{"formula": "wurtzite ZnO with Se on 4.17% of the anion sites", "case": "stress-free, Zn48O46Se2 cell", "xc": "r2SCAN+rVV10", "mean in-plane Born effective charge of Zn (plane normal to c) [e]": 2.09, "mean Z*∥(Zn), parallel to c [e]": 2.17, "mean in-plane Born effective charge of O (plane normal to c) [e]": -2.13, "mean Z*∥(O), parallel to c [e]": -2.18, "mean in-plane Born effective charge of Se (plane normal to c) [e]": -1.31, "mean Z*∥(Se), parallel to c [e]": -1.86}
{"formula": "wurtzite ZnO with Ca on 16.7% of the cation sites", "case": "stress-free, one quasi-random Zn40Ca8O48 cell", "xc": "r2SCAN+rVV10", "mean in-plane Born effective charge of Zn (plane normal to c) [e]": 2.06, "mean Z*∥(Zn), parallel to c [e]": 2.08, "mean in-plane Born effective charge of Ca (plane normal to c) [e]": 2.26, "mean Z*∥(Ca), parallel to c [e]": 2.36, "mean in-plane Born effective charge of O (plane normal to c) [e]": -2.09, "mean Z*∥(O), parallel to c [e]": -2.13}
{"formula": "wurtzite ZnO alloyed with Mg at 50% of the cation sites", "case": "(0001) film, equibiaxial strain +3%, one SQS realization, cell contents Zn24Mg24O48", "xc": "r2SCAN+rVV10", "mean in-plane Born effective charge of Zn (plane normal to c) [e]": 2.01, "mean Z*∥(Zn), parallel to c [e]": 2.04, "mean in-plane Born effective charge of Mg (plane normal to c) [e]": 1.87, "mean Z*∥(Mg), parallel to c [e]": 2.02, "mean in-plane Born effective charge of O (plane normal to c) [e]": -1.94, "mean Z*∥(O), parallel to c [e]": -2.03}
{"formula": "wurtzite ZnO with Sr on 25% of the cation sites", "case": "stress-free, one quasi-random Zn36Sr12O48 cell", "xc": "r2SCAN+rVV10", "mean in-plane Born effective charge of Zn (plane normal to c) [e]": 2.05, "mean Z*∥(Zn), parallel to c [e]": 2.07, "mean in-plane Born effective charge of Sr (plane normal to c) [e]": 2.38, "mean Z*∥(Sr), parallel to c [e]": 2.47, "mean in-plane Born effective charge of O (plane normal to c) [e]": -2.13, "mean Z*∥(O), parallel to c [e]": -2.17}
{"formula": "wurtzite Zn0.67Mg0.33O alloyed with Sr at 8.33% of the cation sites", "case": "zero stress, one Zn28Mg16Sr4O48 special quasirandom structure (SQS)", "xc": "r2SCAN+rVV10", "mean in-plane Born effective charge of Zn (plane normal to c) [e]": 2.01, "mean Z*∥(Zn), parallel to c [e]": 2.05, "mean in-plane Born effective charge of Mg (plane normal to c) [e]": 1.88, "mean Z*∥(Mg), parallel to c [e]": 1.97, "mean in-plane Born effective charge of Sr (plane normal to c) [e]": 2.34, "mean Z*∥(Sr), parallel to c [e]": 2.39}
{"formula": "wurtzite ZnO with Sn on 4.17% of the cation sites and compensating vacancies on 4.17% of the cation sites", "case": "stress-free, one quasi-random Zn44Sn2O48 cell", "xc": "r2SCAN+rVV10", "mean in-plane Born effective charge of Zn (plane normal to c) [e]": 2.09, "mean Z*∥(Zn), parallel to c [e]": 2.13, "mean in-plane Born effective charge of Sn (plane normal to c) [e]": 3.33, "mean Z*∥(Sn), parallel to c [e]": 4.15, "mean in-plane Born effective charge of O (plane normal to c) [e]": -2.06, "mean Z*∥(O), parallel to c [e]": -2.12}
{"formula": "monoclinic P21/c Hf0.5Zr0.5O2 with 3.12% cation-site Zn doping and 1.56% of O sites vacant for charge compensation", "case": "coherent with the (111) plane of the polar phase at -2% biaxial strain, in its own most stable orientation, one SQS supercell (Zr16Hf15ZnO63)", "xc": "r2SCAN+rVV10", "remark": "the monoclinic phase is strongly distorted", "Born effective charge Z* of Zn (average) [e]": 2.42, "Born effective charge Z* of Hf (average) [e]": 5.18, "Born effective charge Z* of Zr (average) [e]": 5.27, "Born effective charge Z* of O (average) [e]": -2.61}
{"formula": "wurtzite ZnO alloyed with Cd at 33.3% of the cation sites", "case": "zero stress, one Zn32Cd16O48 special quasirandom structure (SQS)", "xc": "r2SCAN+rVV10", "mean in-plane Born effective charge of Zn (plane normal to c) [e]": 2.16, "mean Z*∥(Zn), parallel to c [e]": 2.18, "mean in-plane Born effective charge of Cd (plane normal to c) [e]": 2.24, "mean Z*∥(Cd), parallel to c [e]": 2.28, "mean in-plane Born effective charge of O (plane normal to c) [e]": -2.19, "mean Z*∥(O), parallel to c [e]": -2.21}